Calculated properties

Formula & System & Functional & Remark & Ground-state QTAIM charge of Ga [e] & q$_{Bader}$(Ga) with the core hole (hole charge included) [e] \\
\hline
bare, unpassivated (10-10) GaN & surface Ga atom (bonded to 3 N, and to O of the adsorbate; 0.1 Å below the adsorbate-free surface's top heavy atom) beside reacted acetic acid (split into C2H3O2 (on Ga) and H (on N)), coverage 1.01 per nm² & r2SCAN on r2SCAN+rVV10 geometries & other products may be lower & 1.70 & 2.04 \\